DFT results

Q: What does PET-OMat-S (machine-learned potential) give for Ta5Al2C3 (space group R-3m)?
A: The bulk modulus is 205 GPa.

Task: estimate the MACE-MPA-0 (machine-learned potential) result for ScCoPd (space group Imma) (remark: without LO-TO splitting).
Answer: ω_max(Γ) 267 cm⁻¹

Task: estimate the DFT (PBE) result for Sr2MgReO6 (space group Fm-3m) (applied [001]–[110] shear of +1.2%).
Answer: net magnetic moment μ 0.10 μB per atom

Q: What does r2SCAN+D4 give for MgSiAs2 (space group Pna21)?
A: The mean atomic volume is 23.2 Å³ per atom.

Q: What does WC give for rock salt AgF (space group Fm-3m) ((001)-plane biaxial strain: +0.75%)?
A: The mean Fermi speed is 2.083 10⁵ m/s.

Task: estimate the DFT (LDA) result for Li3VS4 (space group P-43m).
Answer: E_f -1.15 eV atom⁻¹

Task: estimate the DFT (LDA) result for NiCo2Al2 (space group P3m1) (remark: doubtful).
Answer: net magnetic moment μ 0.21 μB per atom

Task: estimate the DFT (PBE) result for ordered MgSe0.75S0.25 (space group Pm-3m) (applied [001]–[110] shear of +1.2%).
Answer: strain energy 0.409 meV/atom and stress in shear 0.540 GPa

Task: estimate the WC result for Na3Cl2Br (space group Immm).
Answer: arithmetic mean of the Voigt and Reuss shear moduli 13.64 GPa and Hill-averaged Young's modulus 34.20 GPa

Task: estimate the DFT (PBE) result for ordered Co2Si0.25Ge0.75 (space group P-6m2).
Answer: cell parameter a 3.970 Å, c lattice constant 9.978 Å, density 8.745 g/cc and mean nearest-neighbor separation 2.348 Å

Q: What does optB88-vdW give for ScZrRu3Ni3 (space group P-4m2) (+1.6% [110] uniaxial strain)?
A: The mean density of states in a window of roughly ±0.2 eV centred on EF is 0.986 states/eV per atom.

Q: What does GW (G₀W₀@PBE) give for GaAlAs2 (space group P-4m2) (-3% biaxial strain in the (001) plane)?
A: The calculated Eg is 1.57 eV.

Q: What does DFT (PBE) give for SrMg4Si3 (space group P4/mmm)?
A: The mean density of states in a window of roughly ±0.2 eV centred on EF is 0.184 states/eV per atom.

Task: estimate the PBE0@PBE result for trigonal Ge2Sb2Te5 (remark: doubtful: the k-points may have missed a band edge, or a crossing of bands).
Answer: calculated Eg 0.99 eV
Experimentally, it has an optical gap of 0.5 eV (hexagonal).

Task: estimate the hybrid DFT (HSE06) result for MoCrS4 (space group P-6m2).
Answer: calculated Eg 0.56 eV

Task: estimate the DFT (LDA) result for SrHg (space group Pm-3m) (remark: without LO-TO splitting).
Answer: ω_max(Γ) 95 cm⁻¹